mercury thiogallate (HgGa2S4) [I-4], (110) facet by HSE06, as a correction to r2SCAN+rVV10 (remark: a learned potential puts a cut that couldn't be used 0.12 J/m² lower) => ionization energy (HSE06) 7.55 eV, depth of the HSE06 conduction band minimum below the vacuum level 4.76 eV
Li2HfCl6 [R-3] by r2SCAN+D4 => net magnetization 0.0 μ_B/atom
lithium aluminum telluride (LiAlTe2) [P-4m2] by r2SCAN+rVV10 => calculated energy gap 2.0 eV
NbVO4 [Cmmm] by DFT-r2SCAN => max. atomic moment 1.47 μ_B, μ_0M_s 0.00 T, energy of the lowest non-ferromagnetic order relative to the ferromagnetic state -12 meV per magnetic atom
Ag12Ge6OS12 [P1] by DFT-r2SCAN => ΔHf -0.3 eV/atom
V19S36 [P1] by DFT-r2SCAN => average volume per atom 18 Å3/atom
Lu2Ge2O7 [C2/m] by DFT-HSE06 => calculated energy gap 5.7 eV
K2(SH)(SeH) [Pm] by r2SCAN+rVV10 => incompressibility 17 GPa